Simulation summary

[PBEsol ΔSCF on HSE06 geometries] amorphous InGaZnO4 with an amorphous Al2O3 overlayer, Al atom (bonded to 5 O at 1.80 to 2.00 Å; bonded to the added O; 3.5 Å into the amorphous Al2O3 from the interface) at interstitial O (charge -2; 1.8 Å into the amorphous Al2O3 from the interface) in a stack (remark: atoms' shifts narrowly missed their lab check; one small model of the interface; includes a wider rearrangement of the stack; atoms move off their sites; the frozen core made Al's shifts 12% off in test molecules): core-level Al 2p binding-energy shift (relative to the same atom without the defect) = -0.21 eV, initial-state part of the Al 2p shift (relative to the same atom without the defect) = -0.14 eV, final-state (screening) part of the Al 2p shift (relative to the same atom without the defect) = -0.07 eV
[PBEsol ΔSCF on r2SCAN geometries] cubic yttria (space group Ia-3), Al–Al complex (Al_Y–Al_Y), charge 0, on the Y site with 6 O at 2.25 to 2.33 Å and the Y site with 6 O at 2.28 Å, atom: Al with 5 O at 1.85 to 2.05 Å, part of the defect (remark: such values missed their lab check, which had only other elements): core-level Al 2p binding-energy shift (relative to Al on Y's site at charge 0) = -0.02 eV
[r2SCAN ΔSCF on HSE06 geometries] amorphous InGa3Zn2O8 with an amorphous Al2O3 overlayer, Al atom (bonded to 4 O at 1.73 to 1.80 Å; 3.4 Å from the defect's centre; 2.3 Å into the amorphous Al2O3 from the interface) at an O vacancy (charge +2; 1.2 Å into the amorphous Al2O3 from the interface) in a stack (remark: atoms' shifts narrowly missed their lab check; one small model of the interface; includes a wider rearrangement of the stack; atoms move off their sites; the frozen core made Al's shifts 12% off in test molecules): core-level Al 2p binding-energy shift (relative to the mean line inside the amorphous Al2O3 without the defect) = 0.16 eV